Computed values

1. Zn2SSe (space group Ima2): PET-MAD-S 1.6 (machine-learned potential) formation energy -0.94 eV per atom